{"compound": "ordered Hg0.5Zn0.5O", "space_group": "R-3m, rhombohedral", "method": "hybrid DFT (HSE06)", "heavier-carrier mean m* from HSE06 [m₀]": 1.229}